Simulation summary

At the r2SCAN+rVV10 level, the etch step *TiBr2 + HBr(g) → *TiBr2-Br + H (on 1 O), where Br is shared with Ti (HBr splitting its H-Br bond; once the site has reacted with 2 HBr) on bare anatase TiO2(001) (1.28 nm² cell) (remark: the reference surface relaxed to a lower form; the surface is metastable, as it has a lower form) shows a bond length of the newly formed Ti–Br bond in the product state of 2.74 Å.